PBE run on Ti2PtZn (110) (P4mm), 9.1 Å thick finished: density of states within about 0.2 eV of the Fermi level = 0.820 states/eV per atom
SCAN run on AuCuSn2 (001) (Pnnm), 6.5 Å thick finished: density of states within about 0.2 eV of the Fermi level = 0.645 states/eV per atom
PBE run on HfZrN (100) (Pmn21), 6.5 Å thick finished: density of states within about 0.2 eV of the Fermi level = 0.872 states/eV per atom
PBEsol run on VO2, (100) film, about 9 Å thick, with S for the outermost O finished: density of states within about 0.2 eV of the Fermi level = 0.433 states/eV per atom, spin polarisation near the Fermi level = 60.04 %, largest spin moment on one atom = 1.035 μB
r²SCAN run on Pd2As (P-62m), (10-10) surface, 17.3 Å film finished: density of states within about 0.2 eV of the Fermi level = 0.445 states/eV per atom
LDA run on A7 antimony (10-11), 14.4 Å thick finished: density of states within about 0.2 eV of the Fermi level = 0.144 states/eV per atom
WC run on TiPt3, (111) film, about 9 Å thick, with In for the outermost Pt (remark: doubtful) finished: density of states within about 0.2 eV of the Fermi level = 0.454 states/eV per atom
RPBE run on zinc-blende FeN (F-43m), (110) surface, 7.4 Å film (remark: doubtful) finished: density of states within about 0.2 eV of the Fermi level = 0.538 states/eV per atom
PBE run on TiCrC2 (10-10) (R-3m), 3.4 Å thick (remark: doubtful) finished: density of states within about 0.2 eV of the Fermi level = 0.866 states/eV per atom
LDA run on CaPd2As2 (100) (I4/mmm), 8.6 Å thick (remark: doubtful) finished: density of states within about 0.2 eV of the Fermi level = 0.462 states/eV per atom
PBE run on L12 ZrIr3 (111) (Pm-3m), 4.6 Å thick finished: density of states within about 0.2 eV of the Fermi level = 0.750 states/eV per atom
PBE run on MoRu (110) (Pm-3m), 8.8 Å thick (remark: doubtful: the cells may differ in a second way, such as a distortion that only some of them made, so their differences needn't come from the stated change) finished: density of states within about 0.2 eV of the Fermi level = 1.176 states/eV per atom
PBE run on WRh3 (P63/mmc) finished: density of states within about 0.2 eV of the Fermi level = 0.775 states/eV per atom
LDA run on TaNbCP (P-6m2) finished: density of states within about 0.2 eV of the Fermi level = 0.521 states/eV per atom, mean Fermi velocity = 4.776 10⁵ m/s
PBEsol run on indium bismuthide (InBi) (P4/nmm), (100) surface plane, 7.3 Å thick (remark: doubtful) finished: density of states within about 0.2 eV of the Fermi level = 0.507 states/eV per atom
PBE run on TiAu3 (I4/mmm) finished: density of states within about 0.2 eV of the Fermi level = 0.755 states/eV per atom, mean Fermi velocity = 3.513 10⁵ m/s, spin polarisation near the Fermi level = 8.24 %, largest spin moment on one atom = 0.224 μB